DFT results

According to rMS-RPBEl, Ag$_7$AuGa$_2$Sb (silver gold gallium antimonide) (Cm) has a mean density of states in a window of roughly ±0.4 eV centred on E$_F$ of 0.306 states/eV per atom. According to LDA, W$_3$Pt$_2$Ni intermetallic (P4/mmm) has a lowest zone-center optical phonon frequency (negative if imaginary) of 80.68 cm^-1. According to HSEsol, PuIn2 (Cmmm) (+2.25% biaxial strain in the (100) plane) (remark: not the ground state) has a total magnetic moment per atom of 0.0 Bohr magnetons per atom. According to r²SCAN, Zn$_2$InSb$_2$ (zinc indium antimonide) (I4/mmm) (+2.4% biaxial strain in (110), no Poisson relaxation) has a calculated band gap E$_g$ of 0.0 eV. According to rVV10, P$_3$Se$_4$ (R$\bar{3}$m) (remark: without LO-TO splitting) has a highest Γ-point phonon frequency of 278 cm^-1. At the r²SCAN level, CsUAuTe$_3$ (cesium uranium gold telluride) (Cmcm) shows an average volume per atom of 36 Å³ per atom. According to HSE06+D3, ZrTiSnS$_6$ (zirconium titanium tin sulfide) (R3) (biaxially strained by +2% in the (0001) plane) has a lattice strain perpendicular to the (0001) planes of -0.985 %. At the LDA level, Fe5Ge (Cmmm) (remark: doubtful: it includes the strain energy of another functional's geometry) shows a ΔE$_f$ of 0.0 eV/atom. At the HSE level, LaMnRuP$_2$ (lanthanum manganese ruthenium phosphide) (C2) shows a mean density of states in a window of roughly ±0.4 eV centred on E$_F$ of 0.418 states/eV per atom. At the r²SCAN level, Y3PdZn2 (P4/mmm) shows a mean density of states in a window of roughly ±0.2 eV centred on E$_F$ of 0.627 states/eV per atom. According to r²SCAN, NbAu intermetallic (P4/mmm) (remark: doubtful: two programs disagree under PBEsol) has a mean nearest-neighbour (NN) spacing of 2.881 Å. According to GGA-PBEsol, Ru$_7$Mo$_3$ intermetallic (P$\bar{6}$m2) (in the Ru$_7$Co$_3$ lattice) has a calculated band gap E$_g$ of 0.0 eV. At the LDA level, BiTaTe$_4$ (bismuth tantalum telluride) (C2/m) shows a ΔE$_f$ of -0.1 eV/atom. According to HSE, C$_6$H$_{12}$O$_6$Re$_2$S$_2$ (P$\bar{1}$) (at a pressure of 8 GPa) has a calculated minimum direct band gap of 2.275 eV. At the r²SCAN+D3(BJ) level, Mg$_3$CdSnO$_6$ (magnesium cadmium tin oxide) (R3m) shows a mean density of states in a window of roughly ±0.4 eV centred on E$_F$ of 0.277 states/eV per atom. According to r²SCAN, FeMnBi$_3$Sb$_3$O$_{14}$ (R$\bar{3}$m) (remark: not the ground state) has a ΔE$_f$ of -1.6 eV/atom. According to TASK, MgCd2Cl6 (C2/m) has a hole eff. mass (directional harmonic avg.) of 1.868 m0. According to r²SCAN, In2RuAlO6 (R-3) has a mass density of 6.935 g cm⁻³, a mean nearest-neighbour (NN) spacing of 1.962 Å, a lattice parameter along the a axis of 5.343 Å, a unit-cell parameter c of 13.18 Å and an average distance from the In site to its 6 nearest neighbors of 2.251 Å. At the r²SCAN level, AgHg$_2$GaTe$_4$ (silver mercury gallium telluride) (I$\bar{4}$2m) (biaxially strained by -0.75% in the (001) plane) shows a lattice strain perpendicular to the (001) planes of 0.997 %. According to PET-OMat-S+D3(BJ) (machine-learned potential), Mg2SbP3 (Cmc21) has a lowest zone-center optical phonon frequency (negative if imaginary) of 54.61 cm^-1. At the TASK level, SrSnSe$_2$ (strontium tin selenide) (Cm) shows an electron effective mass m* of 0.21 m0. According to PET-OMAD-S (machine-learned potential), Ta$_4$Mo$_3$ intermetallic (R3m) has an average volume per atom of 17 Å³ per atom. At the HSE level, ZrTi$_2$MoZn$_2$ intermetallic (Cmmm) (+3% [001] uniaxial strain) shows a calculated band gap E$_g$ of 0.0 eV. According to TASK, NbFeBiSrO$_6$ (R3) has a maximum atom-resolved spin moment of 3.744 μ_B.